Calculated properties

r2SCAN run on hafnium mononitride (HfN) (Fm-3m), I interstitial (I_i), most stable site, I takes a site of N and pushes that atom out, I next to 6 Hf and 12 N, host N displaced off the lattice sites finished: shortest iodine-hafnium distance = 2.59 Å, shortest iodine-nitrogen distance = 3.11 Å, I–vacancy distance (vacancy on the nearest ideal N site) = 0.12 Å